Q: What does HSE06 + SOC give for p-type transport in CuRb3O2 (P21/c) (remark: The holes are so heavy that they may hop rather than move in bands, which the calculation assumes)?
A: The highest power factor over relaxation time (300 K) is 2.4 ×10¹⁰ W/(m K² s), the highest power factor over relaxation time (600 K) is 2.3 ×10¹⁰ W/(m K² s) and the highest power factor over relaxation time (900 K) is 2.1 ×10¹⁰ W/(m K² s).